Computed values

HSE06@PBE predicts that the (110) surface of chalcopyrite AgGaSe2 (I-42d) (8.4 Å film) has an electron affinity of 3.98 eV.

DFT (PBE) predicts that the (001) surface plane of LiAlO2 (#92) (9.4 Å thick film) has an electron affinity of 2.49 eV.

DFT (PBEsol) gives the (001) surface plane of Ge2Si3 (#12) (10.6 Å layer with hydrogen surface passivation) an electron affinity of 3.70 eV.

DFT (PBE) predicts that the (110) surface plane of NaCl (15.8 Å thick film) has an electron affinity of 1.93 eV. In experiments on NaCl (Fm-3m), the electron affinity is 0.5 eV.